Calculated properties

Compound & Symmetry & System & Functional & Remark & Result \\
\hline
fluorite-type neptunium dihydride & - & biaxially strained by +2.4% in the (001) plane & HSE06 hybrid DFT & not the ground state & density of states within about 0.2 eV of the Fermi energy 0.387 states/eV per atom; electron spin polarization in an energy window around E$_{F}$ 48.08 %; maximum local spin moment 2.939 μ_B \\
tetragonal molybdenum monoboride & - & uniaxial strain ε = -1.5% along [001] & DFT (PBEsol) & - & density of states within about 0.2 eV of the Fermi energy 0.325 states/eV per atom; E(ε) − E(0) 3.718 meV per atom; σ$_{uniaxial}$ (tensile > 0) -7.566 GPa \\
neptunium (Np) & No. 229 & - & r2SCAN meta-GGA & - & density of states within about 0.2 eV of the Fermi energy 3.289 states/eV per atom; average band velocity magnitude at E$_{F}$ 2.979 10⁵ m/s; energy relative to the Pnma phase 552.3 meV per atom \\
AlSe$_{2}$ & No. 194 & - & r²SCAN+rVV10 & doubtful & density of states within about 0.2 eV of the Fermi energy 0.327 states/eV per atom \\
Ga$_{5}$NAs$_{4}$ & No. 44 & - & r2SCAN meta-GGA & - & density of states within about 0.2 eV of the Fermi energy 0.013 states/eV per atom \\
BaSrCd$_{2}$ & No. 160 & - & HSE06 hybrid DFT & - & density of states within about 0.2 eV of the Fermi energy 0.721 states/eV per atom; average band velocity magnitude at E$_{F}$ 4.126 10⁵ m/s \\
SrPd2In & P63/mmc & - & WC & - & density of states within about 0.2 eV of the Fermi energy 0.479 states/eV per atom \\
Ru$_{3}$Pt$_{2}$Ni & No. 156 & - & optB86b-vdW & - & density of states within about 0.2 eV of the Fermi energy 1.278 states/eV per atom \\
Ti$_{2}$Co$_{3}$Al & No. 123 & biaxially strained by -2.25% in the (001) plane & DFT (PBEsol) & - & density of states within about 0.2 eV of the Fermi energy 0.934 states/eV per atom; electron spin polarization in an energy window around E$_{F}$ 2.25 %; maximum local spin moment 0.671 μ_B; MCA energy (positive for easy-axis anisotropy) -0.003 meV per atom; volumetric magnetocrystalline anisotropy K$_{mc}$ (positive for easy axis, negative for easy plane) -0.041 MJ/m³; orbital magnetic moment μ$_{L}$ of the most magnetic species 0.009 μ_B \\
Pu$_{4}$As$_{3}$P & No. 221 & +1.5% biaxial (001) strain at constant perpendicular cell length & AM05 & - & density of states within about 0.2 eV of the Fermi energy 3.961 states/eV per atom; electron spin polarization in an energy window around E$_{F}$ 97.85 %; maximum local spin moment 4.922 μ_B \\
MgSc4Ag2Zn & R-3m & - & r²SCAN+D3(BJ) & - & density of states within about 0.2 eV of the Fermi energy 0.803 states/eV per atom \\
V$_{7}$Ag & No. 229 & - & DFT (PBEsol) & - & density of states within about 0.2 eV of the Fermi energy 1.230 states/eV per atom; G$_{H}$ 61.47 GPa; Young's modulus (Voigt–Reuss–Hill average) 166.7 GPa; C11 279.3 GPa; C12 150.2 GPa; C44 59.48 GPa \\
Y$_{3}$AgPd$_{2}$Si$_{2}$Ge & No. 38 & +3% [100] uniaxial strain, lateral dimensions fixed & DFT (PBEsol) & - & density of states within about 0.2 eV of the Fermi energy 0.581 states/eV per atom; E(ε) − E(0) 8.553 meV per atom; σ$_{uniaxial}$ (tensile > 0) 4.801 GPa \\
rock-salt lutetium bismuthide & No. 225 & uniaxial strain ε = -1% along [001] & DFT (PBEsol) & - & density of states within about 0.2 eV of the Fermi energy 0.153 states/eV per atom; average band velocity magnitude at E$_{F}$ 7.715 10⁵ m/s; E(ε) − E(0) 1.513 meV per atom; σ$_{uniaxial}$ (tensile > 0) -1.588 GPa \\
SrFe2Se6 & P-31m & - & DFT-LDA & doubtful: the cell's symmetry or starting geometry may have kept it from a lower structure & density of states within about 0.2 eV of the Fermi energy 0.787 states/eV per atom; electron spin polarization in an energy window around E$_{F}$ -2.48 %; maximum local spin moment 0.483 μ_B \\
HfZr$_{2}$Ag & No. 123 & biaxially strained by -1% in the (110) plane & OFR2 & - & density of states within about 0.2 eV of the Fermi energy 0.800 states/eV per atom; average band velocity magnitude at E$_{F}$ 2.865 10⁵ m/s; E(ε) − E(0) 1.942 meV per atom; average in-plane normal stress (+ tensile, − compressive) -1.456 GPa \\